Simulation summary

## Fe<sub>7</sub>Sc(PO<sub>4</sub>)<sub>8</sub> in P1, No. 1, (102) slab
r²SCAN+U results
surface energy: 0.46 J m-2

## Ag<sub>8</sub>Zn<sub>4</sub>MnSc<sub>3</sub>F<sub>28</sub> in Pm, No. 6, (010) slab
r2SCAN results
surface energy: 0.52 J m-2